{"formula": "gaseous CoF(OH)", "case": "name: fluoro(hydroxo)cobalt", "xc": "B2GP-PLYP-D3(BJ)//ωB97X-D3(BJ)", "remark": "not checked against measurements; spin-contaminated", "anion vertical detachment energy [eV]": 1.53}
{"formula": "Mo(110) surface with a 1/2 ML (2×1) oxygen overlayer in threefold sites", "case": "C atom (in C5MoO5; bonded to O and Mo; one of 3 alike) of reacted Mo(CO)6 (split into C5MoO5 (on Mo and O) and CO (on Mo)), coverage 0.89 per nm²", "xc": "RPBE ΔSCF on r2SCAN+rVV10 geometries", "remark": "its lab check passed, but had no case like this; other products may be lower", "core-level C 1s binding energy (from the Fermi level, calibrated to one measured line) [eV]": 285.80}